First-principles data

alpha-tetraarsenic tetrasulfide | Boltzmann transport at a constant relaxation time (r2SCAN's bands fitted to HSE06's, with spin-orbit coupling) | hole conductivity effective mass at p = 10²¹ cm⁻³ and 600 K: 2.72 m_e | CRTA Seebeck coefficient α at a p-type doping level of 10²¹ cm⁻³ and 600 K: 103 μV/K | thermoelectric power factor (PF) anisotropy ratio, best/worst axis, with electron doping optimized for the best axis (T = 600 K): 1.8 | ratio of the maximum p-type power factor along the best axis to the worst-axis power factor at the same carrier concentration and 600 K: 4.5 | Fermi surface complexity factor at an electron concentration of 10²¹ cm⁻³ and 600 K: 0.7 | p-type Fermi surface complexity factor Nv*K* (10²¹ cm⁻³, 600 K): 0.6